DFT results

r2SCAN meta-GGA gives scheelite-type PbMoO4 a distance to the next valence band of 0.20 eV.

r2SCAN+rVV10 gives C5H16Cl2O9P2Zn (space group P-1, triclinic) a distance to the next valence band of 0.01 eV.

r2SCAN meta-GGA gives HfAs2O7 (space group C2/c, monoclinic) a distance to the next valence band of 0.00 eV.

r2SCAN meta-GGA gives MgAl6O10 (space group Cm, monoclinic) a distance to the next valence band of 0.04 eV.

r2SCAN meta-GGA predicts that SrInF5 (space group C2/c) has a distance to the next valence band of 0.00 eV.

r2SCAN+rVV10 predicts that C10H18O4S2 (space group P2_1/c, monoclinic) has a distance to the next valence band of 0.00 eV.

r2SCAN meta-GGA predicts that Sr2MgZn2Sn2(PO4)4 (space group P1, triclinic) has a distance to the next valence band of 1.35 eV.

r2SCAN+rVV10 predicts that Na2Sr3ThS6 (space group C2/m, monoclinic) has a distance to the next valence band of 0.00 eV.

r2SCAN+rVV10 predicts that ZnSb (space group P2_1/c, monoclinic) has a distance to the next valence band of 0.02 eV.

r2SCAN meta-GGA predicts that CaAgAsO4 (space group I-4) has a distance to the next valence band of 0.57 eV.

r2SCAN+rVV10 predicts that CsSrIrCl6 (space group P312, trigonal) has a distance to the next valence band of 0.00 eV.

r2SCAN+rVV10 gives CsTl2InCl6 (space group R-3, rhombohedral) a distance to the next valence band of 0.25 eV.

r2SCAN meta-GGA gives Na2TmWO4(PO4) (space group Ibca, orthorhombic) a distance to the next valence band of 0.00 eV.

r2SCAN+rVV10 gives NaTlCa2Cl8 (space group P2/m, monoclinic) a distance to the next valence band of 0.08 eV.

r2SCAN meta-GGA predicts that Ca2Ti6O11N2 (space group Cm, monoclinic) has a distance to the next valence band of 0.35 eV.

r2SCAN+rVV10 predicts that pyrargyrite Ag3SbS3 (space group R3c, rhombohedral) has a distance to the next valence band of 1.21 eV.

r2SCAN+rVV10 predicts that Rb2TbHoTe4 (space group P2/m) has a distance to the next valence band of 0.00 eV.

r2SCAN+rVV10 gives Ca3PCl3 perovskite a distance to the next valence band of 0.00 eV.

r2SCAN meta-GGA gives Sc4Ti3O12 (space group P-1, triclinic) a distance to the next valence band of 0.01 eV.

r2SCAN meta-GGA predicts that Cs2Sn(PO4)2 (space group P-3, trigonal) has a distance to the next valence band of 0.00 eV.

r2SCAN+rVV10 gives Ca4As3 (space group Pbam, orthorhombic) a distance to the next valence band of 0.11 eV.

r2SCAN meta-GGA predicts that Na3(CO3)F (space group R-3c) has a distance to the next valence band of 0.13 eV.

r2SCAN meta-GGA gives Ba2Cu2HfS5 (space group C2/m) a distance to the next valence band of 0.09 eV.

r2SCAN meta-GGA gives Li3RhH4 (space group Cmcm, orthorhombic) a distance to the next valence band of 0.00 eV.